Crystal; Space group; Method; Result
BeTe₂; P4̄2₁m; rev-vdW-DF2; formation energy -0.17 eV per atom
K₃ZnPH₂; Cm; r2SCANh; calculated band gap 1.89 eV
spinel Ni₂GeO₄; -; DFT-r2SCAN; "density 6.07 g/cm³; cohesive energy 5.01 eV/atom"
BeCrCl₄; P4₂/mcm; r2SCAN+rVV10; "largest atomic moment 3.36 μB; magnetisation 0.00 T; lead of parallel spins over the best other order -2 meV per magnetic atom"